Computed values

With r²SCAN, we obtain for CsFeS2 (space group I-42d, no. 122) a ΔEf of -1.01 eV atom⁻¹.

With r2SCAN+U, we obtain for Ba2NiMnO6 (space group Fm-3m) a ΔEf of -2.03 eV atom⁻¹.